Compound  Space group  Case  Functional  Result
ScCu2NiB  P4/mmm  on the lattice of ScIr2NiB  DFT (r2SCAN)  density of states within about 0.2 eV of the Fermi level 0.529 states/eV per atom; largest spin moment on one atom 0.000 μB
trigonal ZrHf2SSe5  P3m1  on the lattice of ZrPt2SSe5  TM  density of states within about 0.2 eV of the Fermi level 0.106 states/eV per atom